Calculated properties

Compound  Space group  System  Functional  Energy of substitution [eV]
Hf2TiSiO8  No. 119  In substitutional on Si (In_Si), 1 in 4  PET-OMat-S (machine-learned potential)  6.18